{"compound": "orthorhombic BaI2", "space_group": "Pnma", "method": "PBE", "energy of formation [eV per atom]": -1.82, "experiment": "formation enthalpy -602 kJ/mol (298 K)"}